Computed values

- B4V3 (space group Immm), fixed Ti3B4 cell: r²SCAN EPC constant λ 0.375, electron mean free path at 300 K 5.118 nm
- Ir3Mo4Pt (space group Cmm2): r²SCAN EPC constant λ 0.415, electron mean free path at 300 K 8.433 nm
- W2VC3 (space group Cm): r²SCAN EPC constant λ 0.564, electron mean free path at 300 K 3.695 nm
- Ta2Nb2CN (space group Imm2): r²SCAN (remark: doubtful) EPC constant λ 1.575, electron mean free path at 300 K 0.906 nm
- half-Heusler MgPdSb (space group F-43m): r²SCAN EPC constant λ 0.354, electron mean free path at 300 K 11.65 nm
- Cu2VW (space group Cmmm): r²SCAN EPC constant λ 0.864, electron mean free path at 300 K 2.973 nm
- AlGeNi (space group F-43m): r²SCAN EPC constant λ 0.378, electron mean free path at 300 K 12.95 nm
- MoRe2Ti (space group Fm-3m): r²SCAN EPC constant λ 0.192, electron mean free path at 300 K 19.85 nm